Calculated properties

Q: What does HSE06 on r2SCAN geometries give for an O atom (bonded to 3 In and 1 Ga; to 2 In and 1 Ga without the defect; 3.19 Å from the defect) at an O vacancy (charge +2; the missing O was bonded to 1 In, 1 Ga and 1 Zn; nearest metals Zn at 2.4 Å, Ga at 2.7 Å, In at 2.8 Å, Zn at 3.2 Å and Zn at 3.3 Å) in amorphous oxide with a metal composition of In:Ga:Zn = 5:1:6 (remark: such values missed their lab check; a learned potential made the glass)?
A: The ¹⁷O quadrupolar coupling constant C_Q is 4.61 MHz.

Task: estimate the DFT (PBEsol) result for the Σ5 (740)/(810)[001] asymmetric tilt grain boundary in diamond-cubic Si (remark: not checked against measurements).
Answer: excess energy of the grain boundary per unit area 0.345 J/m^2